Compound & System & Method & Remark & Result \\
\hline
amorphous oxide with a metal composition of In:Ga:Zn = 2:3:1 & In atom (bonded to 5 O at 2.05 to 2.42 Å), quenched structure 4, no defects & r²SCAN & such values missed their lab check, which had only other elements; a learned potential made the glass & quadrupole coupling C_Q of ¹¹⁵In 318 MHz; field-gradient asymmetry η 0.72 \\
amorphous In-Zn oxide (In:Zn = 5:1) & In atom (bonded to 4 O; 3.56 Å from the defect) at an O vacancy holding two H (charge +2; as one H on metal and a hydroxyl; the missing O was bonded to 2 In and 1 Zn; nearest metals Zn at 1.8 Å, In at 2.2 Å, In at 2.5 Å, In at 3.4 Å and In at 3.4 Å) & r²SCAN & such values missed their lab check, which had only other elements; a learned potential made the glass & quadrupole coupling C_Q of ¹¹⁵In -406 MHz; field-gradient asymmetry η 0.70 \\
amorphous InZnO_x (In/Zn = 1/1) & In atom (bonded to 5 O at 2.09 to 2.19 Å), quenched structure 6, no defects & HSE06 on r2SCAN geometries & such values missed their lab check, which had only other elements; a learned potential made the glass & quadrupole coupling C_Q of ¹¹⁵In 342 MHz \\
amorphous oxide with a metal composition of In:Ga:Zn = 3:1:1 & In atom (bonded to 6 O; 2.60 Å from the defect) at interstitial H (charge -1; as a hydroxyl; nearest metals Ga at 2.4 Å, Zn at 2.5 Å, In at 2.6 Å, In at 2.8 Å and In at 2.9 Å) & HSE06 on r2SCAN geometries & such values missed their lab check, which had only other elements; a learned potential made the glass; it may ionize in a larger cell; metals trap two of the electrons, and in HSE06 such forms are almost never as stable as charge +1; includes a lasting rearrangement of the glass & quadrupole coupling C_Q of ¹¹⁵In -263 MHz \\
amorphous form of In$_{2}$O$_{3}$ & In atom (bonded to 5 O; 3.52 Å from the defect) at an O vacancy holding one H (charge +1; as H on metal; the missing O was bonded to 4 In; nearest metals In at 2.3 Å, In at 2.4 Å, In at 2.5 Å, In at 2.6 Å and In at 3.5 Å) & LAK on r2SCAN geometries & such values missed their lab check, which had only other elements; a learned potential made the glass & quadrupole coupling C_Q of ¹¹⁵In 244 MHz \\
amorphous oxide with a metal composition of In:Ga:Zn = 10:1:1 & In atom (bonded to 5 O; to 6 O without the defect; 2.12 Å from the defect) at an O vacancy (charge 0; the missing O was bonded to 4 In; nearest metals In at 1.4 Å, In at 2.1 Å, In at 2.2 Å, In at 2.5 Å and In at 3.8 Å) & HSE06 on r2SCAN geometries & such values missed their lab check, which had only other elements; a learned potential made the glass; it may ionize in a larger cell; the sign means little, as η is near 1 & quadrupole coupling C_Q of ¹¹⁵In -157 MHz \\
amorphous In-Ga-Zn oxide (In:Ga:Zn = 4:1:1) & In atom (bonded to 5 O; to 6 O without the defect; 4.00 Å from the defect) at an O vacancy (charge 0; the missing O was bonded to 2 In, 1 Ga and 1 Zn; nearest metals Zn at 1.7 Å, Ga at 2.0 Å, In at 2.4 Å, In at 2.6 Å and Ga at 3.2 Å) & r²SCAN & such values missed their lab check, which had only other elements; a learned potential made the glass & quadrupole coupling C_Q of ¹¹⁵In 231 MHz; field-gradient asymmetry η 0.65 \\
amorphous InGaO_x (In/Ga = 2/1) & In atom (bonded to 6 O at 2.12 to 2.25 Å), quenched structure 8, no defects & r²SCAN & such values missed their lab check, which had only other elements; a learned potential made the glass & quadrupole coupling C_Q of ¹¹⁵In -121 MHz; field-gradient asymmetry η 0.78 \\
amorphous In-Ga-Zn oxide (In:Ga:Zn = 2:1:2) & In atom (with a share of the trapped electrons; neighbours O at 2.08, 2.13, 2.13 and 2.32 Å; H at 2.36 Å; nearest metal Ga at 2.78 Å; 2.23 Å from the defect) at an O vacancy with one H 2.2 Å away (charge -1; as H on metal; the missing O was bonded to 3 In and 1 Ga; the metals nearest to the vacant site are Ga at 1.6 Å, In at 2.2 Å, In at 2.5 Å, In at 2.5 Å and Ga at 3.4 Å) & r²SCAN & such values missed their lab check, which had only other elements; a learned potential made the glass; it may ionize in a larger cell; metals trap two of the electrons, and in HSE06 such forms are almost never as stable as charge +1 & quadrupole coupling C_Q of ¹¹⁵In 199 MHz; field-gradient asymmetry η 0.65 \\
amorphous InGaO_x (In/Ga = 1/5) & In atom (bonded to 6 O; 3.46 Å from the defect) at an O vacancy holding one H (charge +1; as H on metal; the missing O was bonded to 3 Ga; nearest metals Ga at 2.0 Å, Ga at 2.1 Å, Ga at 2.2 Å, In at 3.5 Å and In at 3.7 Å) & HSE06 on r2SCAN geometries & such values missed their lab check, which had only other elements; a learned potential made the glass & quadrupole coupling C_Q of ¹¹⁵In 184 MHz \\
amorphous oxide with a metal composition of In:Ga:Zn = 3:2:1 & In atom (bonded to 5 O; to 6 O without the defect; 2.83 Å from the defect) at interstitial H (charge -1; as a hydroxyl; nearest metals In at 2.5 Å, In at 2.6 Å, Ga at 2.6 Å, In at 2.6 Å and In at 2.8 Å) & r²SCAN & such values missed their lab check, which had only other elements; a learned potential made the glass; it may ionize in a larger cell; metals trap two of the electrons, and in HSE06 such forms are almost never as stable as charge +1 & quadrupole coupling C_Q of ¹¹⁵In -120 MHz; field-gradient asymmetry η 0.78 \\
amorphous In-Ga-Zn oxide (In:Ga:Zn = 4:2:3) & In atom (bonded to 5 O; 4.00 Å from the defect) at an O vacancy (charge +2; the missing O was bonded to 1 In, 1 Ga and 1 Zn; nearest metals In at 2.3 Å, Zn at 2.7 Å, Zn at 2.7 Å, Ga at 3.2 Å and Ga at 3.4 Å) & LAK on r2SCAN geometries & such values missed their lab check, which had only other elements; a learned potential made the glass; includes a lasting rearrangement of the glass & quadrupole coupling C_Q of ¹¹⁵In 194 MHz \\
amorphous InGaO_x (In/Ga = 3/1) & In atom (bonded to 6 O; 3.57 Å from the defect) at an O vacancy holding two H (charge 0; as two H on metals; the missing O was bonded to 3 In and 1 Ga; nearest metals In at 2.1 Å, Ga at 2.2 Å, In at 2.3 Å, In at 2.4 Å and In at 3.3 Å) & LAK on r2SCAN geometries & such values missed their lab check, which had only other elements; a learned potential made the glass & quadrupole coupling C_Q of ¹¹⁵In 140 MHz \\
amorphous In-Zn oxide (In:Zn = 1:2) & In atom (bonded to 6 O; 2.25 Å from the defect) at an O vacancy with two H 4.1 and 4.2 Å away (charge 0; as two H on metals; the missing O was bonded to 4 In; the metals nearest to the vacant site are In at 2.3 Å, In at 2.6 Å, In at 2.6 Å, In at 2.8 Å and Zn at 3.0 Å) & LAK on r2SCAN geometries & such values missed their lab check, which had only other elements; a learned potential made the glass & quadrupole coupling C_Q of ¹¹⁵In -130 MHz \\
amorphous In-Ga oxide (In:Ga = 1:1) & In atom (neighbours O at 2.07, 2.09, 2.21, 2.22, 2.26 and 2.47 Å; nearest metal Ga at 2.95 Å; 3.39 Å from the defect) at an O vacancy (charge +2; the missing O was bonded to 1 In and 2 Ga; nearest metals Ga at 1.8 Å, Ga at 2.3 Å, In at 2.5 Å, In at 3.1 Å and In at 3.4 Å) & HSE06 on r2SCAN geometries & such values missed their lab check, which had only other elements; a learned potential made the glass & quadrupole coupling C_Q of ¹¹⁵In -299 MHz; field-gradient asymmetry η 0.31 \\
amorphous InZnO_x (In/Zn = 2/1) & In atom (with a share of the trapped electrons; neighbours O at 2.09, 2.15, 2.21 and 2.34 Å; nearest metal Zn at 2.93 Å; 2.01 Å from the defect) at an O vacancy (charge 0; the missing O was bonded to 4 In; nearest metals In at 2.0 Å, In at 2.0 Å, In at 2.5 Å, In at 2.6 Å and In at 3.3 Å) & r²SCAN & such values missed their lab check, which had only other elements; a learned potential made the glass; it may ionize in a larger cell; includes a lasting rearrangement of the glass & quadrupole coupling C_Q of ¹¹⁵In 109 MHz; field-gradient asymmetry η 0.51 \\
amorphous In-Ga-Zn oxide (In:Ga:Zn = 1:1:4) & In atom (bonded to 5 O; 2.90 Å from the defect) at interstitial H (charge -1; as H on metal; nearest metals Zn at 1.6 Å, Zn at 1.7 Å, In at 2.9 Å, In at 2.9 Å and Zn at 3.0 Å) & HSE06 on r2SCAN geometries & such values missed their lab check, which had only other elements; a learned potential made the glass; usually not the lowest form at this charge & quadrupole coupling C_Q of ¹¹⁵In 210 MHz \\
amorphous In-Ga-Zn oxide (In:Ga:Zn = 1:1:2) & In atom (bonded to 6 O; 3.54 Å from the defect) at interstitial H (charge -1; as H on metal; nearest metals Zn at 1.6 Å, Ga at 1.7 Å, Ga at 3.5 Å, In at 3.5 Å and In at 3.6 Å) & LAK on r2SCAN geometries & such values missed their lab check, which had only other elements; a learned potential made the glass; usually not the lowest form at this charge & quadrupole coupling C_Q of ¹¹⁵In 256 MHz \\
amorphous oxide with a metal composition of In:Ga:Zn = 5:1:6 & In atom (bonded to 6 O; 3.27 Å from the defect) at an O vacancy (charge 0; the missing O was bonded to 4 Zn; nearest metals Zn at 1.5 Å, Zn at 1.6 Å, Zn at 1.7 Å, Zn at 2.9 Å and Zn at 3.2 Å) & HSE06 on r2SCAN geometries & such values missed their lab check, which had only other elements; a learned potential made the glass & quadrupole coupling C_Q of ¹¹⁵In 331 MHz \\
amorphous oxide with a metal composition of In:Ga:Zn = 3:1:2 & In atom (bonded to 6 O; 2.79 Å from the defect) at interstitial H (charge +1; as a hydroxyl; nearest metals Zn at 2.4 Å, In at 2.5 Å, Zn at 2.7 Å, In at 2.8 Å and Ga at 2.8 Å) & r²SCAN & such values missed their lab check, which had only other elements; a learned potential made the glass & quadrupole coupling C_Q of ¹¹⁵In -209 MHz; field-gradient asymmetry η 0.56 \\
amorphous oxide with a metal composition of In:Ga:Zn = 2:1:3 & In atom (bonded to 5 O at 2.04 to 2.26 Å), quenched structure 5, no defects & r²SCAN & such values missed their lab check, which had only other elements; a learned potential made the glass & quadrupole coupling C_Q of ¹¹⁵In 272 MHz; field-gradient asymmetry η 0.74 \\
amorphous oxide with a metal composition of In:Ga:Zn = 1:3:6 & In atom (with a share of the trapped electrons; neighbours O at 2.13, 2.17, 2.27 and 2.36 Å; nearest metal Zn at 2.61 Å; 5.11 Å from the defect) at an O vacancy holding one H (charge -1; as H on metal; the missing O was bonded to 1 Ga and 2 Zn; nearest metals Ga at 1.8 Å, Zn at 1.9 Å, Zn at 2.5 Å, Ga at 2.9 Å and Zn at 3.4 Å) & HSE06 on r2SCAN geometries & such values missed their lab check, which had only other elements; a learned potential made the glass; it may ionize in a larger cell; metals trap two of the electrons, and in HSE06 such forms are almost never as stable as charge +1 & quadrupole coupling C_Q of ¹¹⁵In -370 MHz; field-gradient asymmetry η 0.72 \\
a-InGaZnO$_{4}$ (cooling rate 3 K/ps) & In atom (bonded to 5 O; 3.59 Å from the defect) at an O vacancy holding one H (charge -1; as H on metal; the missing O was bonded to 2 In and 1 Zn; nearest metals In at 1.8 Å, In at 1.9 Å, Zn at 2.2 Å, Ga at 3.3 Å and Zn at 3.5 Å) & LAK on r2SCAN geometries & such values missed their lab check, which had only other elements; a learned potential made the glass; it may ionize in a larger cell; metals trap two of the electrons, and in HSE06 such forms are almost never as stable as charge +1 & quadrupole coupling C_Q of ¹¹⁵In -98 MHz \\